## CdCo3O4 [R3m]
r²SCAN results
remark: not the ground state
density: 5.762 g/cc
average nearest-neighbor distance: 1.977 angstrom
unit-cell parameter a: 3.281 angstrom
unit-cell edge length c: 32.75 angstrom
average distance from the Co site to its 4 nearest neighbors: 1.981 angstrom

## HgMg3S3Se [R3m]
r²SCAN results
density: 3.823 g/cc
average nearest-neighbor distance: 2.473 angstrom
unit-cell parameter a: 4.107 angstrom
unit-cell edge length c: 40.03 angstrom
average distance from the Mg site to its 4 nearest neighbors: 2.490 angstrom